Simulation summary

bare, unpassivated (001) surface of the monoclinic polymorph of HfO₂, surface Hf atom (bonded to 5 O and H; 0.8 Å below the adsorbate-free surface's top heavy atom; one of 2 alike) beside reacted trisilylamine (split into H8NSi3 (on Hf and O) and H (on Hf)), coverage = 0.95/nm2; r2SCAN on r2SCAN+rVV10 geometries (remark: the surface is metastable, as it has a lower form; other products may be lower); initial-state Bader charge of Hf (no core hole): 2.55 e; final-state partial charge on Hf from Bader analysis, including the charge of the core hole: 2.63 e; peak-to-peak variation of the initial-state hafnium 4f7/2 shift among like atoms: 0.10 eV